DFT results

| Crystal | Space group | Case | Method | ε(0) |
|---|---|---|---|---|
| TiCu$_{3}$LiTe$_{4}$ | P$\bar{4}$3m | (111) biaxial strain, ε = +1.5% | GGA-PBEsol | 11 |
| Ag$_{2}$CuC$_{3}$N$_{3}$S$_{3}$ | Cm | (001) biaxial strain, ε = +1.2% | r²SCAN | 6 |